C17H11MnN5S2 [C2/c] was studied in r²SCAN+rVV10, where its average volume per atom equals 11.6 Å3/atom.